DFT results

Q: What does B2GP-PLYP-D3(BJ)//ωB97X-D3(BJ) give for the gas-phase dissociative ionization e⁻ + TaCl(OMe) → TaCl + OCH3⁺ (rearranged) + 2 e⁻ (remark: not checked against measurements; a ground state's spin is unsure; spin-contaminated)?
A: The 0 K thermochemical threshold energy is 12.75 eV.

Q: What does DFT (r2SCAN) give for an O vacancy with added S near the interface of amorphous HfO2 on amorphous InGa3Zn2O8 (0.7 Å into the amorphous InGa3Zn2O8 from interface 1) (remark: one site in one model; a metastable level in HSE06; the glass itself may hold the carrier; includes a wider rearrangement of the stack; its depth differs with its charge; the same calculation in HSE06 missed its lab check)?
A: The thermodynamic transition level ε(+4/+3) relative to the valence band maximum of amorphous InGa₃Zn₂O₈ is 1.51 eV and the thermodynamic transition level ε(+3/+2) relative to the valence band maximum of amorphous InGa₃Zn₂O₈ is 1.40 eV.

Q: What does DFT (r2SCAN) give for an O atom (bonded to 1 In, 1 Ga and 1 Zn; 3.62 Å from the defect) at an O vacancy holding two H (charge 0; as two H on metals; the missing O was bonded to 3 Zn; nearest metals Zn at 1.6 Å, Zn at 2.1 Å, Zn at 2.3 Å, Zn at 3.1 Å and In at 3.7 Å) in a-InGaZnO₄ obtained at a quenching rate of 270 K ps⁻¹ (remark: not checked against measurements; a learned potential made the glass; with the core hole its sign may differ)?
A: The initial-state chemical shift of the O 1s binding energy from its mean in the defect-free film is 0.41 eV and the initial-state ΔBE(O 1s) vs. the same atom without the defect is -0.10 eV.

Task: estimate the LAK ΔSCF on r2SCAN geometries result for a Zn atom (neighbours O at 1.98, 1.99, 2.16, 2.22 and 2.34 Å; nearest metal Ga at 3.22 Å; 2.44 Å from the defect) at interstitial H (charge +1; as a hydroxyl; nearest metals Ga at 2.4 Å, Ga at 2.4 Å, Zn at 2.4 Å, Ga at 2.7 Å and Zn at 2.9 Å) in In-Ga-Zn oxide (amorphous, 1:2:1 metal atomic ratio) (remark: not checked against measurements; a learned potential made the glass; without the cell's charged background, about 0.2 eV higher per unit of positive charge).
Answer: Zn 2p core-level binding energy shift relative to the Zn average in the defect-free film 0.41 eV

Q: What does transition-state theory on HSE06-D3(BJ)//r2SCAN+rVV10 give for the etch step (*N)3Si(NH2) + HF(g) → (*N)3SiF + NH3(g) (HF replacing NH2) on a-Si₃N₄ surface model with 4.3 NH₂ sites and 4.3 NH sites per nm² (reaction site: Si, initial bonds to N: 1.73, 1.73, 1.79 and 1.79 Å, bond broken: 1.73 Å, cell area: 1.16 nm²) (remark: r2SCAN+rVV10 missed its lab check on barriers; its edge-sharing tetrahedra may be unusually reactive; one patch of a glass that a learned potential made; one site of one small amorphous model; the surface is metastable, as it has a lower form)?
A: The log₁₀[r(1 Torr, 250 °C)/s⁻¹] for reaction from the gas phase (r per free site) is -0.4, the log₁₀[r(1 Torr, 600 °C)/s⁻¹] for reaction from the gas phase (r per free site) is 0.7, the common logarithm of the rate coefficient in s⁻¹ for crossing the barrier from the adsorbed state at 25 °C is -7.8, the common logarithm of the rate coefficient in s⁻¹ for crossing the barrier from the adsorbed state at 250 °C is 0.9 and the common logarithm of the rate coefficient in s⁻¹ for crossing the barrier from the adsorbed state at 600 °C is 5.4.

Q: What does ωB97M-V//ωB97X-D3(BJ) give for gaseous RhBr4 (name: rhodium tetrabromide) (remark: spin-contaminated)?
A: The energy change of the cation on relaxation from the neutral geometry is -0.41 eV.

Task: estimate the r2SCAN+rVV10 result for Mo(NMe2)4 adsorbed on amorphous SiO2 with 4.1 OH per nm² (non-dissociative adsorption, θ = 0.69 nm⁻²) (remark: one small patch, and a learned potential made the glass; the surface is metastable, as it has a lower form; at best metastable, as a reacted form is lower in r2SCAN+rVV10).
Answer: shortest hydrogen bond donated by surface O-H groups, H···N distance 1.60 Å, largest change in d(Mo–N) from the free to the adsorbed molecule 0.048 Å and largest change in d(C–N) from the free to the adsorbed molecule 0.017 Å

Q: What does HSE06 on r2SCAN geometries give for a Zn atom (bonded to 4 O; 3.68 Å from the defect) at interstitial H (charge +1; as a hydroxyl; nearest metals Ga at 2.3 Å, Zn at 2.6 Å, Ga at 2.7 Å, Zn at 2.9 Å and Zn at 3.1 Å) in a-GaZnO (Ga:Zn = 1:5) (remark: such values missed their lab check; a learned potential made the glass)?
A: The C_Q(⁶⁷Zn) is -27.4 MHz.

Task: estimate the r2SCAN+rVV10 result for a freestanding (001)-oriented monoclinic Hf₀.₅Zr₀.₅O₂ (P21/c) thin film with a thickness of 2 cation layers (Hf and Zr ordered on alternate planes, bare slab with its in-plane cell relaxed, areas taken before relaxation) (remark: this method missed its lab check; the film left that phase as it relaxed, and what it became depends on the search).
Answer: relative change in interlayer spacing from the bulk value for cation layers 1 and 2 (layer 1 at the surface, mean of the two faces) -7.6 %

Q: What does transition-state theory on ωB97M(2)//PBE0-D3(BJ) give for the gas-phase reaction Rh(hfac)(chd) + H2 → RhH(chd) + Hhfac (chd: 1,3-cyclohexadiene, hfac: hexafluoroacetylacetonato) (remark: not checked against measurements; the saddle lies below the separated products; oxidative addition wasn't searched)?
A: The log10 of the rate per molecule in s⁻¹ at a co-reactant partial pressure of 100 Pa and 200 °C is -12.8, the log10 of the rate per molecule in s⁻¹ at a co-reactant partial pressure of 100 Pa and 300 °C is -8.6 and the log10 of the rate per molecule in s⁻¹ at a co-reactant partial pressure of 100 Pa and 400 °C is -5.7.

Q: What does rev-vdW-DF2 give for Rh(cyclo[CH₂CH₂CHCHCH₂CHCHCH])* on Rh(211) (remark: this method missed its lab check)?
A: The energy of formation from Rh(s), CH₄(g) and H₂(g) is 6.00 eV.

Task: estimate the scalar-relativistic CCSD(T) result for the isolated neutral H–Hf diatomic system (CM-frame energies, classical scattering off the repulsive wall of the lowest electronic state found) (remark: not checked against measurements).
Answer: diffusion cross section at 100 eV 1.16 Å², diffusion cross section at 300 eV 0.567 Å², diffusion cross section at 1000 eV 0.221 Å² and diffusion cross section at 3000 eV 0.0820 Å²

Task: estimate the DFT (PBEsol) result for wurtzite BeO with Zn on 41.7% of the cation sites (stress-free, one quasi-random Be28Zn20O48 cell, single domain) (remark: not checked against measurements; uncertain, as one strain is very soft).
Answer: piezoelectric strain coefficient d33 4.1 pm/V, piezoelectric strain coefficient d31 -2.1 pm/V and piezoelectric strain coefficient d15 -3.4 pm/V

Q: What does r2SCAN + Landauer transport give for H at the coherent Σ3 (112)[11̄0] twin STGB of Mo (bcc) (interstitial, 2.74 solute atoms/nm²) (remark: this method missed its lab check on pure metals' clean boundaries; may not be converged)?
A: The solute-induced increase in specific grain boundary resistance is 0.006 fΩ m², the resistance-area product is 0.659 fΩ m², the 1 − T̄ (T̄ = mean electron transmission probability) is 44.2 % and the area-normalized Landauer conductance is 0.6701 ×10¹⁵ S/m².

Task: estimate the DFT (r2SCAN) result for a single Si adatom on the Si-terminated (111) surface of C54-TiSi₂ (ideal cut, with a the shortest axis and c the longest) (remark: not checked against measurements; another, rearranged cut of this plane is lower).
Answer: E_f^eff at 300 °C (relative to stoichiometric bulk) 0.35 eV

Task: estimate the DFT (r2SCAN) result for vacancy-assisted germanium migration in tetragonal MoSi₂ (molybdenum silicide) (I4/mmm, no. 139) (replacing silicon, with a silicon-site vacancy as its partner).
Answer: QB(Ge, TS) from Bader charge analysis -0.21 e, local magnetic moment on Ge in the transition state 0.0 Bohr magnetons, relaxation volume ΔV_rel at the transition state 1.7 Å3, closest Ge-Si contact in the saddle-point configuration 2.61 Å and closest Ge-Mo contact in the saddle-point configuration 2.62 Å